First-principles data

Q: What does rev-vdW-DF2 give for the reaction Ti(NH)Br2* → Ti(NH)Br* + Br* on N/Ti-terminated TiN(100)?
A: The breaking Ti-Br bond distance at the TS is 3.71 angstrom, the imaginary frequency of the transition state (magnitude, rigid slab) is 33 cm⁻¹, the net Bader charge of the adsorbate at the transition state is -0.79 e and the zero-point vibrational energy correction to the forward reaction barrier is -0.01 eV.